Ta3Al5C2 [P-3m1] / DFT-r2SCAN / calculated density: 7.85 g/cc / energy above the lowest-energy combination of other phases: 147 meV atom⁻¹ / E_coh: 6.01 eV/atom / density of states at the Fermi energy: 0.32 per eV per atom
orthorhombic ordered Ba₀.₇₅Sr₀.₂₅Sn₀.₇₅Si₀.₂₅ [Amm2, No. 38] / DFT-r2SCAN / calculated density: 4.98 g/cc / E_coh: 3.53 eV/atom / density of states at the Fermi energy: 0.287 per eV per atom